DFT results

When Cu4MnTeSe3 in Cm, monoclinic is calculated with r2SCAN, the average distance from Se to its 5 nearest neighbors is 2.440 Å and the average distance from Te to its 5 nearest neighbors is 2.588 Å. When Pb3TeSeBr2 in P-1, triclinic is calculated with r2SCAN, the average distance from Se to its 5 nearest neighbors is 3.057 Å.